Relaxed structures from a DFT study of a regular La-O bond near the interface of amorphous La2O3 on amorphous HfO2

They can include metastable forms and reference structures, such as a clean host or a free molecule. Learned potentials proposed many of the starting structures, and made any amorphous part.

A reaction's end (H2Hf40La36O134), relaxed in HSE06:
212
Lattice="11 0 0 0 11 0 0 0 24.8596" pbc="T T T"
La 1.96 9.191 0.105
La 1.197 4.705 0.272
O 4.421 6.152 0.319
O 8.277 2.172 0.364
Hf 9.665 7.129 0.357
O 0.576 7.394 0.876
La 7.583 10.54 0.891
O 0.717 10.864 0.88
La 4.405 1.933 1.103
O 8.845 8.535 1.443
O 0.326 3.045 1.491
La 7.602 4.343 1.473
O 5.905 8.573 1.581
O 9.5 5.637 1.724
O 2.886 8.602 2.046
O 6.042 0.592 2.272
O 3.871 3.755 2.42
La 4.075 5.961 2.868
La 0.815 0.788 2.979
O 3.297 0.827 3.138
O 6.415 5.704 3.062
La 4.584 9.765 3.217
La 0.844 7.959 3.336
La 7.731 7.703 3.414
O 9.57 0.198 3.479
O 8.177 3.454 3.535
La 10.658 4.266 3.648
O 1.63 5.857 3.705
La 7.607 1.215 4.022
O 1.054 2.597 4.514
La 3.536 2.741 4.542
O 9.773 7.867 4.45
O 6.617 9.378 4.489
O 1.171 10.012 4.47
O 3.926 8.142 4.947
O 4.326 4.907 5.079
La 6.67 4.507 5.24
O 5.829 2.265 5.302
La 9.939 10.075 5.683
O 10.079 4.381 5.824
O 7.372 6.652 5.786
O 8.472 0.849 6.187
La 2.704 10.475 6.226
La 2.644 6.425 6.305
O 0.713 7.64 6.486
La 5.723 8.212 6.51
La 9.642 6.565 6.601
O 2.886 1.942 6.784
La 0.556 2.677 6.864
O 5.143 10.434 7.112
O 0.653 10.855 7.16
La 6.605 1.228 7.434
O 1.735 4.565 7.593
O 9.173 8.797 7.63
O 3.109 8.709 7.784
O 4.362 5.904 7.873
O 6.546 3.569 7.972
La 4.046 3.625 8.128
La 0.707 8.829 8.515
O 9.651 5.965 8.908
O 5.979 8.129 9.082
O 0.489 2.382 9.247
La 4.449 9.894 9.339
O 4.601 1.368 9.447
O 7.498 0.248 9.513
La 7.788 4.808 9.624
La 8.124 8.969 9.644
La 0.602 4.931 9.874
La 3.944 6.607 9.999
O 1.708 7.095 9.973
O 2.177 10.302 9.957
La 9.758 0.995 10.229
La 2.369 1.501 10.265
O 2.974 4.092 10.265
O 10.295 9.646 10.305
O 9.253 3.421 10.623
O 5.923 4.093 11.146
La 6.115 1.787 11.299
O 3.949 8.584 11.542
H 1.189 2.974 11.761
O 7.878 5.916 11.806
La 1.326 8.96 11.756
H 0.913 2.286 12.032
O 8.294 1.241 12.133
O 10.954 1.048 12.26
O 3.786 1.597 12.268
O 4.409 5.905 12.339
O 7.683 9.566 12.322
O 1.034 4.926 12.363
O 10.787 7.302 12.424
La 3.118 3.924 12.744
Hf 6.349 5.159 12.846
La 9.529 3.24 12.935
La 8.65 7.696 13.14
Hf 4.235 7.728 13.319
O 2.007 10.644 13.348
O 7.185 3.328 13.39
Hf 8.03 0.009 13.625
O 6 0.79 13.58
O 2.243 7.578 13.591
O 6.219 7.196 13.684
Hf 0.756 6.278 13.812
Hf 3.833 0.376 13.95
Hf 0.373 0.523 14.187
O 9.803 9.887 14.197
O 4.414 9.463 14.427
O 1.248 2.309 14.513
O 5.176 4.363 14.472
O 9.539 1.509 14.57
O 10.568 4.626 14.673
O 2.37 5.042 14.855
O 7.867 5.843 14.879
O 4.151 1.977 15.045
Hf 6.247 2.45 14.969
O 10.276 7.267 15.074
O 4.427 7.058 15.47
O 7.61 8.939 15.483
O 7.449 0.747 15.671
Hf 6.509 7.12 15.763
Hf 1.079 3.716 15.895
O 2.689 10.888 15.947
O 8.012 3.275 16.074
Hf 4.077 4.89 16.108
Hf 9.681 8.952 16.113
O 10.948 0.012 16.239
Hf 9.402 5.509 16.151
Hf 3.909 9.113 16.411
O 5.087 0.026 16.522
Hf 9.236 1.45 16.697
O 2.848 3.416 16.822
O 5.403 3.027 16.866
O 0.403 5.65 16.882
Hf 6.792 10.243 17.042
O 10.682 2.897 17.135
O 8.698 7.215 17.102
Hf 3.734 1.528 17.165
O 5.895 5.57 17.203
O 2.194 8.371 17.187
O 5.701 8.443 17.23
O 8.781 10.435 17.461
O 3.32 6.03 17.639
Hf 1.427 10.343 17.591
O 10.826 8.953 17.783
Hf 7.076 3.676 17.854
O 8.73 4.893 18.024
O 1.843 1.37 18.075
O 7.856 1.825 18.22
Hf 1.413 6.585 18.312
O 3.46 10.28 18.294
O 1.411 4.513 19.018
Hf 4.807 6.253 18.971
O 6.228 10.293 18.999
O 10.085 1.064 19.087
O 4.598 1.682 19.145
Hf 0.564 2.637 19.152
Hf 8.865 6.518 19.197
O 8.466 8.502 19.278
Hf 9.828 10.022 19.348
O 6.823 6.519 19.62
O 0.9 10.334 19.604
O 10.836 6.935 19.656
O 4.432 4.558 19.842
O 7.009 3.44 19.861
Hf 4.455 10.788 19.949
O 2.698 6.636 20.094
O 4.765 7.919 20.12
Hf 6.661 8.613 20.169
Hf 8.422 1.869 20.345
O 9.929 3.298 20.31
O 1.704 2.617 20.842
Hf 5.248 2.844 20.787
Hf 2.417 4.671 20.835
O 8.486 10.773 20.81
O 3.145 9.646 21.178
O 9.049 5.856 21.302
O 10.331 9.109 21.263
O 5.728 9.957 21.414
O 0.632 5.208 21.518
Hf 1.216 9.942 21.497
O 6.701 1.693 21.633
O 4.113 1.056 21.663
O 7.544 7.94 21.824
Hf 10.802 7.019 21.94
Hf 3.592 7.638 21.866
O 3.722 3.5 22.034
Hf 10.096 4.035 22.271
O 6.111 4.236 22.317
O 9.079 2.199 22.412
O 1.524 8.113 22.441
Hf 7.347 5.941 22.524
Hf 8.566 9.562 22.543
O 2.978 5.832 22.605
O 1.086 0.44 22.705
O 5.366 6.673 22.715
Hf 2.479 2.01 22.822
Hf 4.985 10.705 23.13
O 0.636 3.126 23.368
O 8.39 4.391 23.431
O 9.693 8.074 23.38
Hf 7.254 2.568 23.49
Hf 4.506 4.762 23.63
O 10.601 5.744 23.671
O 4.098 8.813 23.662
O 6.681 9.435 23.845
O 9.075 10.734 23.971
O 3.366 0.58 24.134
O 6.056 0.981 24.197
O 3.071 3.387 24.389
O 7.41 6.62 24.465
La 10.47 1.442 24.581
Hf 5.674 7.736 24.662
O 5.861 3.625 24.778

A reaction's end (H2Hf40La36O134), relaxed in HSE06:
212
Lattice="11 0 0 0 11 0 0 0 24.8596" pbc="T T T"
La 1.99 9.131 0.138
La 1.167 4.62 0.327
O 4.38 6.146 0.262
O 8.271 2.152 0.37
Hf 9.671 7.086 0.355
O 0.573 7.374 0.875
La 7.57 10.497 0.921
O 0.729 10.792 0.891
La 4.376 1.92 1.083
O 0.316 2.948 1.501
La 7.592 4.35 1.481
O 8.827 8.454 1.461
O 9.564 5.533 1.65
O 5.879 8.586 1.56
O 2.897 8.506 2.094
O 6.023 0.596 2.266
O 3.688 3.773 2.33
La 4.016 5.941 2.794
La 0.772 0.778 2.977
O 6.356 5.718 3.015
O 3.266 0.82 3.076
La 4.552 9.775 3.242
La 0.783 7.979 3.346
O 9.506 0.17 3.421
La 7.664 7.703 3.462
O 8.183 3.517 3.568
La 10.628 4.253 3.705
O 1.58 5.896 3.78
La 7.594 1.276 3.989
O 1.006 2.573 4.532
La 3.49 2.726 4.51
O 9.726 7.864 4.472
O 6.531 9.359 4.495
O 1.109 10.02 4.485
O 4.253 4.923 4.989
O 3.792 8.32 5.12
O 5.78 2.277 5.241
La 6.559 4.547 5.32
La 9.886 10.098 5.696
O 7.321 6.684 5.81
O 10.152 4.411 5.881
O 8.405 0.849 6.139
La 2.573 6.382 6.249
La 2.671 10.4 6.282
O 0.692 7.681 6.53
La 9.61 6.588 6.61
La 5.64 8.255 6.617
O 2.87 1.991 6.717
La 0.598 2.634 6.914
O 5.058 10.488 7.149
O 0.567 10.896 7.185
La 6.52 1.284 7.383
O 1.741 4.581 7.678
O 9.139 8.829 7.679
O 6.538 3.666 7.806
O 4.383 6.01 7.757
O 3.045 8.766 7.99
La 3.963 3.591 8.23
La 0.646 8.865 8.563
O 9.651 5.943 8.89
O 5.885 8.291 9.14
O 4.661 1.595 9.306
O 0.59 2.399 9.348
O 7.561 0.38 9.511
La 4.35 10.148 9.496
La 7.782 4.786 9.559
La 8.057 9.064 9.668
La 3.945 6.808 9.832
La 0.578 4.934 9.867
O 1.652 7.113 10.021
O 2.002 10.445 10.05
La 9.882 1.01 10.231
O 2.923 4.102 10.374
O 10.234 9.606 10.426
O 9.206 3.376 10.572
La 2.266 1.532 10.762
O 5.991 4.064 11.123
La 6.326 1.739 11.195
O 3.846 8.584 11.531
O 4.378 0.448 11.685
O 7.889 6.004 11.7
La 1.339 8.848 11.775
O 8.515 1.204 12.162
O 4.565 5.996 12.189
O 0.222 1.409 12.314
O 7.684 9.605 12.34
O 10.812 7.159 12.433
O 0.87 4.688 12.451
La 3.133 4.26 12.686
Hf 6.446 5.166 12.778
H 3.014 2.009 12.864
La 9.705 3.26 12.92
La 8.696 7.719 13.069
Hf 4.291 7.729 13.27
O 2.046 10.662 13.298
O 7.306 3.38 13.377
O 2.314 7.334 13.508
Hf 8.116 0.014 13.642
Hf 4.007 0.335 13.622
O 6.161 0.891 13.553
O 6.278 7.238 13.66
Hf 0.718 6.171 13.886
O 9.955 9.906 14.133
Hf 0.452 0.534 14.187
O 5.174 4.376 14.387
O 4.44 9.48 14.368
O 9.672 1.534 14.6
H 2.33 2.218 14.839
O 7.895 5.835 14.795
O 4.21 1.871 14.936
Hf 6.307 2.48 14.905
O 10.659 4.547 14.878
O 1.366 2.286 14.968
O 2.335 5.049 14.969
O 10.302 7.242 15.047
O 4.483 7.078 15.428
O 7.704 8.983 15.421
O 7.533 0.764 15.671
Hf 6.585 7.156 15.724
O 2.712 10.868 15.989
O 8.097 3.343 16.073
Hf 4.141 4.948 16.056
Hf 9.309 5.404 16.143
Hf 9.743 8.912 16.086
O 10.981 10.955 16.244
Hf 1.151 3.955 16.414
Hf 3.979 9.183 16.359
O 5.158 0.007 16.53
Hf 9.307 1.416 16.692
O 5.501 2.954 16.796
O 3.042 3.409 16.819
O 0.323 5.782 17.011
O 8.633 7.173 17.037
Hf 3.796 1.493 17.104
O 2.261 8.413 17.131
Hf 6.869 10.254 17.058
O 10.666 2.859 17.234
O 5.9 5.565 17.165
O 5.775 8.471 17.171
O 8.869 10.372 17.459
O 3.261 6.048 17.584
Hf 1.474 10.356 17.582
O 10.918 8.8 17.769
Hf 7.097 3.604 17.86
O 1.883 1.359 18.069
O 8.722 4.856 18.056
O 7.888 1.766 18.198
Hf 1.39 6.888 18.276
O 3.504 10.261 18.299
O 1.434 4.286 18.83
Hf 4.783 6.233 18.908
O 6.263 10.276 19.002
O 10.082 0.963 19.131
O 4.639 1.67 19.124
Hf 0.547 2.491 19.219
Hf 8.862 6.476 19.206
O 8.462 8.46 19.243
Hf 9.849 9.934 19.371
O 6.814 6.493 19.584
O 0.925 10.255 19.598
O 10.826 6.96 19.687
O 4.434 4.54 19.78
O 7.026 3.381 19.863
Hf 4.482 10.782 19.942
O 2.627 6.632 20
O 4.754 7.875 20.088
Hf 6.66 8.573 20.153
O 9.913 3.219 20.327
Hf 8.411 1.8 20.371
Hf 2.401 4.633 20.707
Hf 5.253 2.824 20.778
O 8.482 10.695 20.811
O 1.689 2.57 20.872
O 3.152 9.63 21.159
O 9.049 5.814 21.282
O 10.346 9.082 21.29
O 0.625 5.136 21.428
O 5.718 9.905 21.407
Hf 1.232 9.909 21.515
O 6.689 1.65 21.641
O 4.122 1.041 21.652
Hf 3.615 7.629 21.849
O 7.55 7.897 21.796
Hf 10.829 6.967 21.932
O 3.699 3.493 21.969
Hf 10.106 3.984 22.271
O 6.103 4.217 22.293
O 9.069 2.143 22.426
O 1.54 8.083 22.446
O 3 5.809 22.475
Hf 7.353 5.909 22.519
Hf 8.559 9.507 22.561
O 1.089 0.416 22.704
O 5.378 6.662 22.699
Hf 2.475 2.002 22.809
Hf 4.99 10.689 23.119
O 0.619 3.078 23.385
O 8.396 4.36 23.416
O 9.671 7.989 23.361
Hf 7.249 2.54 23.509
Hf 4.485 4.752 23.58
O 10.651 5.692 23.634
O 4.103 8.793 23.641
O 6.691 9.399 23.831
O 9.082 10.66 24.003
O 3.375 0.565 24.121
O 6.061 0.947 24.204
O 3.065 3.375 24.338
O 7.4 6.577 24.467
La 10.468 1.373 24.584
Hf 5.677 7.714 24.654
O 5.848 3.619 24.759
